Calculations on FePt₂Ni (P4/mmm, No. 123) with GGA-PBEsol (remark: doubtful: the cell and its end members may not have kept one structure) yield an energy of mixing from Ni3Fe and Pt3Fe in the Pm-3m structure of -44.00 meV/atom.